Computed values

## Mg4CdTe5 (R3m), (11-20) surface, 6.8 Å film
HSE06 results
computed smallest direct gap: 2.996 eV

## Hf4S3Se4Te (Pm, no. 6), neutral V_S (site 2 of 3), 24-atom cell
r2SCAN+D3(BJ) results
remark: doubtful: the moment doesn't fit the electron count, so bands are partly filled on this k-mesh
computed gap between filled and empty levels: 0.000 eV